When CuMgGe in P4/nmm is calculated with DFT-r2SCAN, the unscreened plasma energy of free electrons is 6.03 eV, the least unscreened plasma energy over polarisations is 4.86 eV, the lowest plasmon is 2.22 eV, the width of clear window above plasmon is 0.00 eV, the plasmonic quality −ε1/ε2 at 633 nm is 0.40 and the sunlight absorbed by an opaque piece is 40 %.